First-principles data

According to RPBE on PBEsol geometries, Rh on Mo's site at the 1/2⟨111⟩ edge dislocation in Mo (Im-3m) (Burgers vector 1/2⟨111⟩, line along ⟨112⟩, glide plane (110), one defect per 7.7 Å of line) (remark: the same calculation in r2SCAN missed its lab check in other metals) has a binding energy to the dislocation (positive = attractive) of 1.03 eV.